Computed values

monolayer In2Se2Te in the α-In2Se3 structure with atomic sequence Se–In–Te–In–Se from bottom to top, transition state of coherent polarization reversal at fixed lattice / r2SCAN+rVV10 (remark: not checked against measurements) / shortest In–Se bond length for 4-coordinate In 2.64 Å / max. In-Se distance (In CN = 4) 2.68 Å / In-Te bond length (4-coordinated In) 2.72 Å / shortest In–Se bond length for 6-coordinate In 2.67 Å / max. In-Se distance (In CN = 6) 2.72 Å / shortest In–Te bond length for 6-coordinate In 2.98 Å
wurtzite AlN (P63mc), C on Al's site, net spin 0 μB at charge -1 and 1 μB at charge -2, in a metastable form at charge -1 / DD-r2SCAN (remark: it has rearranged away from the named sites; one charge is never the lowest (negative U)) / ΔQ (-1/-2) 4.74 amu^½ Å / largest atom displacement on changing charge state, -1/-2 0.91 Å
amorphous In-Zn-O with In:Zn = 2:1, In atom (neighbours O at 2.10, 2.10 and 2.12 Å; H at 1.87 and 1.89 Å; nearest metal In at 3.15 Å; 1.7 Å from the defect) at an O vacancy holding two H (charge 0; as two H on metals; the missing O was bonded to 4 In; nearest metals In at 1.7 Å, In at 2.4 Å, In at 2.4 Å, In at 2.8 Å and Zn at 3.7 Å) / LAK ΔSCF on r2SCAN geometries (remark: not checked against measurements; a learned potential made the glass; includes a lasting rearrangement of the glass) / In 3d core-level binding energy shift relative to the In average in the defect-free film 0.22 eV
hexagonal lanthanum sesquioxide, F-Hf pair (F_O–Hf_La), charge -1, spin 1/2, on the O site with 6 La at a mean 2.73 Å, about C1 symmetry, nucleus: La with 6 O at 2.35 to 2.91 Å and 1 F at 2.76 Å, with the most spin / r2SCAN on HSE06 geometries (remark: the cell is far too small for this state; the isotropic part lacks core polarization) / ¹³⁹La isotropic hyperfine coupling constant 47.4 MHz / b(¹³⁹La) (A∥ = a_iso + 2b) 8.15 MHz
β-Si3N4(0001) functionalized with NH2 at 6.0/nm² and NH at 6.0/nm², gain peak (mostly the antisymmetric C-H stretch of CH3 bonded to O) in the infrared difference spectrum (after less before, reacting groups only, field normal to the surface, 20 cm-1 line width) of the step N-H* + SiPh(OMe)3 → N-SiPh(OMe)2* + MeOH, cell area 1.5 nm² / r2SCAN+rVV10 (remark: not checked against measurements; the product may have lower forms) / gain in integrated IR intensity per cell, taken as that of one line of matching height 14 km/mol
La2Si2O7 (amorphous), reaction La-O + H2S → La-SH + H-O of one molecule with one La-O bond, averaged over 2 representative bonds / rev-vdW-DF2 on r2SCAN+rVV10 geometries (remark: the same calculation in r2SCAN+rVV10 missed its lab check on reaction energies; a learned potential made the glass; the search is unsure in glasses with a metal; at some sites the attacked bond doesn't fully break) / reaction energy relative to the gas-phase molecule and the pristine glass (negative = exothermic) 1.17 eV
hydroxylated rutile SnO2(110), with 4.7 terminal OH and 4.7 bridging OH per nm², surface Sn atom (bonded to 5 O, and to O of the adsorbate; 1.9 Å below the adsorbate-free surface's top heavy atom) beside the adsorbed product of the step OH* + HCOOH → O2CH* + H2O, coverage 0.78 per nm² / r2SCAN ΔSCF on r2SCAN+rVV10 geometries (remark: its lab check passed, but had no case like this; its calibration, in a metal, may not carry over; the product may have lower forms) / EB(Sn 3d5/2) (adsorbate-free surface E_vac = 0, calibrated to one experimental line) 492.39 eV
Cu (Fm-3m), adsorbed atomic I on the (111) surface, unreconstructed, with the B step (close-packed, with a triangular microfacet), on the vicinal (332) surface with terraces 11.7 Å wide, one I per 7.6 Å of step, with I at the step, in an hcp hollow, bonded to 1 Cu of the step's edge and 2 Cu of the terrace / DFT (PBEsol) (remark: not checked against measurements) / ΔE vs. lowest-energy terrace site -0.10 eV
wurtzite zinc monoxide (#186), Cu-S pair (Cu_Zn–S_O), ground-state configuration in each charge state / DD-r2SCAN (remark: not checked against measurements) / Ω_rel for q = +2 with EF at the valence-band maximum 21.4 Å³ / relaxation volume in charge state +2 with the Fermi level at the conduction band minimum 26.3 Å³ / dE_f/dε_∥ ((001) biaxial strain, tension positive, charge state +2, EF = E_VBM) -161 meV/% / rate of change of the formation energy with uniaxial-stress tensile strain along [100], q = +2, Fermi energy at the valence band edge, lowest value over orientations -83 meV/% / formation energy change per unit tensile strain under [100] uniaxial stress, highest value over orientations, q = +2, EF at the valence band maximum 20 meV/%
m-zirconium(IV) oxide, Cl-Sr pair (Cl_O–Sr_Zr), ground-state configuration in each charge state / DD-r2SCAN (remark: not checked against measurements) / lowest diagonal component of the elastic dipole tensor in its principal axes, for charge state -1 and a Fermi level at the valence band edge (positive if it swells the crystal) 9.3 eV / intermediate principal value of the elastic dipole tensor (positive = expansive) for charge state -1, Fermi level at the VBM 24.1 eV / highest principal component of the elastic dipole tensor, P_max (charge state -1, Fermi level at the valence band maximum, positive for expansion of the host) 39.2 eV
hydroxylated m-HfO2(001) slab carrying 7.6 bridging OH groups per square nanometre, reaction O-H* + O-Zr(NMe2)3* → (O)2Zr(NMe2)2* + HNMe2 (later ligand exchange; following O-H* + Zr(NMe2)4 → O-Zr(NMe2)3* + HNMe2; the grafted Zr is bonded to two O and one OH of the surface), 1.06 nm² supercell / HSE06-D3(BJ)//r2SCAN+rVV10 / computed HOMO–LUMO gap of the thin slab before reaction (including surface states) 4.02 eV / E_HOMO (slab, vs. vacuum, before reaction) -5.47 eV / E_LUMO − E_vac of the slab before reaction -1.45 eV / computed band gap of the thin slab at the transition state (surface states included) 4.20 eV / computed thin-slab band gap including surface states after the reaction and removal of any gaseous product 4.54 eV / position of the slab's highest filled level on the vacuum scale following the reaction and release of any volatile product -5.73 eV
clean Ti(0001), Cl atom (in Cl2Hf; bonded to Hf, and to 2 Ti of the surface; one of 2 alike) of reacted HfCl4 (split into Cl2Hf (on Ti) and 2 × Cl (on Ti)), 0.84 nm⁻² coverage / r2SCAN on r2SCAN+rVV10 geometries (remark: other products may be lower) / ground-state q_Bader(Cl) -0.80 e / Bader charge on Cl in the core-hole state, including the charge of the hole -0.19 e / screening electrons gained by the adsorbate with the core hole (Bader count, which overstates charge transfer) 0.70 / initial-state ΔBE(Cl 2p3/2) range across like atoms (max − min) 0.09 eV
monoclinic Al7BN8 (#8), Sc on the Al site, chemically ordered alloy, 4b position with a first shell of 4 N at a mean radius of 1.90 Å, each μ fixed at its elemental-phase value / hybrid DFT (HSE06) (remark: a hybrid suits this metal reservoir poorly; not checked against measurements) / E_form (EF at midgap) 0.01 eV / defect charge state q (EF at midgap) 0.00 e / formation energy E_f of the defect with charge +2 for a Fermi level at the top of the valence band -1.36 eV / formation energy E_f of the defect with charge 0 for a Fermi level at the top of the valence band 0.01 eV / formation energy E_f of the defect with charge -1 for a Fermi level at the top of the valence band 4.45 eV / formation energy E_f of the defect with charge -2 for a Fermi level at the top of the valence band 9.15 eV
Si(SiH3)(SnH3)(OH)-SiH3/HF2⁻ etch reaction (SiGeSn cluster model, Si-Si bond breaking, aqueous), 3 additional explicit water molecules, 1 M etchant, associative mechanism / ωB97M-V/SMD//B3LYP-D4 (remark: this method missed its lab check; the change with temperature is unreliable) / free energy of activation ΔG_act (80 °C, max. rise from reactants or any prior minimum) 81.6 kJ/mol / log10 of the reaction rate per bond in 1/s from the Eyring equation at 80 °C with 1 M etchant 0.8
the transition state of the gas-phase reaction Hf(MeCp)2(CH3)2 + Si(OH)(CH3)(OSiH3)2 → Hf(OSi(CH3)(OSiH3)2)(MeCp)(CH3)2 + MeCpH, singlet path; second reactant: a molecular model of a silanol beside a methyl; surface modeled: a low-k organosilicate; MeCpH: 1-methylcyclopentadiene / ωB97X-D3(BJ) / Hf-C distance (breaking bond) 2.62 Å / Mayer bond order of the scissile hafnium–carbon bond 0.67 / H-O distance (breaking bond) 1.24 Å / Mayer bond order of the scissile hydrogen–oxygen bond 0.34 / length of the forming Hf–O bond 2.14 Å / Mayer bond order of the forming Hf-O bond 0.52
hydroxylated (0001) surface of α-Al2O3 with a bridging OH density of 15.3 nm⁻², O atom (in CH3AlClO3; bonded to O and C; accepting an H bond from O) of the adsorbed product of the step O-AlMeCl* + O3 → O-AlCl(CH2-OOOH)* (earlier: AlMe2Cl monomer binds at O-H and loses Me as CH4), 0.73 nm⁻² coverage / r2SCAN ΔSCF on r2SCAN+rVV10 geometries (remark: its lab check passed, but had no case like this; the product may have lower forms) / EB(O 1s) (adsorbate-free surface E_vac = 0, calibrated to one experimental line) 537.55 eV / O 1s CLS relative to the substrate component 3.31 eV / O 1s XPS shift due to initial-state effects, measured from the substrate's own peak 3.14 eV / ΔBE_final(O 1s) vs. substrate peak 0.17 eV
a-Al2O3-coated a-In3GaZn2O8, O atom (bonded to 3 Al at 1.79 to 1.92 Å; 2.7 Å from the defect's centre; 5.4 Å into the amorphous Al2O3 from the other interface) at an O vacancy with added F (charge +1; 5.1 Å into the amorphous Al2O3 from the interface) in a stack / r2SCAN ΔSCF on HSE06 geometries (remark: atoms' shifts narrowly missed their lab check; one small model of the interface) / change in the same atom's O 1s binding energy on introducing the defect 0.82 eV
amorphous In-Zn-O with In:Zn = 5:1, O atom (bonded to 2 In and 1 Zn; to 3 In and 1 Zn without the defect; 2.61 Å from the defect) at interstitial H (charge +1; as a hydroxyl; nearest metals In at 2.6 Å, In at 2.7 Å, In at 2.8 Å, In at 2.9 Å and In at 3.0 Å) / HSE06 on r2SCAN geometries (remark: such values missed their lab check; a learned potential made the glass) / ¹⁷O quadrupolar coupling constant C_Q 3.49 MHz
aqueous speciation reaction [TeO(OH)2(H2O)] + H2O2 = [Te(HO2)(OH)3] + H2O, ligand, in any protonation state: peroxide / r2SCAN-D4/SMD//B3LYP-D4 with no outer waters (remark: not checked against measurements, and ωB97M-V/SMD's mean absolute error on binding constants is 9.3 log units) / logarithmic equilibrium constant log K at 25 °C 1.2
interstitial Ga near the a-Al2O3/a-InGaZn4O7 interface, located 0.2 Å inside the amorphous Al2O3 layer from interface 1, coordinated by 4 O at charge +3 and by 3 O + 2 Zn at charge +1 / hybrid DFT (HSE06) (remark: one site in one model; includes a wider rearrangement of the stack; the defect moves or rebonds away from this site; not converged with the cell's size; its depth differs with its charge; this method missed its lab check) / U_eff = E(q+1) + E(q−1) − 2E(q) at q = +2 -1.20 eV
the reaction RuF5* → RuF4* + F* on Ru/Si-terminated CsCl-type RuSi(110) precovered with 10.3 H per nm², 0.97 nm² cell / RPBE//rev-vdW-DF2 (remark: the layer rearranges into a higher form than its reference, and a lower one may exist; it may split as it lands; the barrier may be far too high, as the path may not begin at the reactant's lowest pose; the barrier may be far too high, as the top wasn't joined to the reactant; no saddle, as the path falls straight to the products) / maximum energy along the proposed reaction path, relative to the adsorbed reactant 0.66 eV
decomposition of adsorbed CHCHCCHCHC to adsorbed CHCHCCH and adsorbed CHC on the Rh(100) surface / harmonic transition-state theory on rev-vdW-DF2 (remark: this method missed its lab check on barriers) / log₁₀ of the forward rate constant kf (s⁻¹) at 200 °C 2.6 / log₁₀ of the forward rate constant kf (s⁻¹) at 300 °C 4.5 / log₁₀ of the forward rate constant kf (s⁻¹) at 400 °C 5.8 / log10 of the reverse reaction rate per site in s⁻¹ at unit coverages and 300 °C 1.9
reaction Ru(cymene)(tmm)* → Ru(cyclo[C(CH(CH3)2)CHCHC(CH2)CHCH])(tmm)* + H* on Ru(0001) precovered with 7.5 O per nm², 1.59 nm² cell, cymene: p-cymene, tmm: trimethylenemethane / harmonic transition-state theory on r2SCAN+rVV10//rev-vdW-DF2 (remark: the same calculation in rev-vdW-DF2 missed its lab check on clean surfaces' barriers; the barrier may be too high, as the path starts above the reactants' lowest state; any barrier to entering the layer is left out; may be too fast, as any rise to the separated fragments isn't counted) / log10 of the unblocked reaction probability per gas-surface encounter at 300 °C (no blocking by the layer) 0.0
the aqueous equilibrium [Zr(C2H3O2)(OH)(H2O)5]²⁺ + C2H4O2 ⇌ [Zr(C2H3O2)2(H2O)4]²⁺ + 2 H2O, ligand, in any protonation state: acetate / r2SCAN-D4/SMD//B3LYP-D4 with 12 explicit outer waters (remark: not checked against measurements, and ωB97M-V/SMD's mean absolute error on binding constants is 2.5 log units) / logarithmic equilibrium constant log K at 25 °C 2.0